Simulation summary

BaSn3Te4 (Cmmm) by r²SCAN => ΔEf -0.67 eV per atom
HfW2N (Cmmm) by BLYP => density of states N(E) averaged over approximately EF ± 0.2 eV 0.719 states/eV per atom, average Fermi velocity 3.501 10⁵ m/s
Mg5CdZn2O8 (P4/mmm, #123), P = 10 GPa by HSE => calculated lowest direct bandgap 4.670 eV
Ru2Al3 (I4/mmm, #139), (110)-plane biaxial strain: -1.5% by AM05 => density of states N(E) averaged over approximately EF ± 0.2 eV 0.272 states/eV per atom, E_strain 8.000 meV per atom, mean in-plane stress σ∥ (positive = tensile) -6.523 GPa
MoSnO2 (C2/m, #12) by MS0 => density of states N(E) averaged over approximately EF ± 0.4 eV 0.320 states/eV per atom, largest atomic spin magnetic moment 2.177 μB
LuGaB2O6 (R-3, #148) by PET-OMAD-S (machine-learned potential) => elastic stiffness constant C44 61.67 GPa, ν (Hill average) 0.299, isotropic aggregate VP 6.313 km/s, transverse wave speed cT in a polycrystalline solid 3.383 km/s, Debye temperature from elastic constants 521.8 K
ordered Ti4Zn0.5Cd0.5 (Cmmm, #65) by LDA (VWN) (remark: doubtful: it includes the strain energy of another functional's geometry) => mixing enthalpy with respect to I4/mmm Ti4Zn and I4/mmm Ti4Cd 13.90 meV per atom
chalcopyrite zinc germanium diarsenide (I-42d, #122), ε_[100] = -1%, uniaxial by HSE => c 11.25 Å, calculated density 5.265 g cm⁻³, mean nearest-neighbor separation 2.446 Å, min. Zn–1NN distance 2.464 Å, largest Zn–ligand distance in the first coordination shell 2.465 Å, mean transverse strain ε_trans 0.313 %; vs measured: unstrained ZnGeAs2 (chalcopyrite, I-42d): a = 5.67, c = 11.14 Å, density 5.327 g/cm³ (X-ray)
Hf2W3 (R-3m) by r2SCAN+SOC => mean atomic volume 17.6 Å3/atom
CuRh2Zn (I-4m2), on the lattice of IrRh2Zn by HSE => calculated VBM–CBM gap 0.00 eV
ScRhAg2 (I4/mmm, #139) by PET-OMat-S (machine-learned potential) => B0 116 GPa
Zr2WMo3N6 (P312, #149) by r2SCAN+SOC => mean atomic volume 10.7 Å3/atom